DFT results

alpha-quartz silica, Tc substituting for Si (Tc_Si), charge +1, spin 1, about C2 symmetry, nucleus: Tc with 4 O at 1.80 Å, part of the defect and with the most spin; PBEsol on HSE06 geometries (remark: not checked against measurements); quadrupole coupling constant CQ of ⁹⁹Tc -11.9 MHz
rutile TiO2 [P42/mnm], Tc on Ti's site, charge -2, spin 3/2, about Cs symmetry, nucleus: Tc with 6 O at 1.97 to 2.06 Å, part of the defect and with the most spin; r2SCAN on HSE06 geometries (remark: not checked against measurements; this charge is never the stable one); quadrupole coupling constant CQ of ⁹⁹Tc -10.3 MHz